1. P on the Al site at the (101)[010] symmetric tilt grain boundary in θ-CuAl2, on an Al site at a distance of 3.5 Å from the grain boundary plane, 1 solute atom per 0.92 nm² of boundary: DFT (r2SCAN) (remark: not checked against measurements; a lower structure of the clean boundary exists) segregation energy from a substitutional site in bulk CuAl2 (negative if bound) -0.08 eV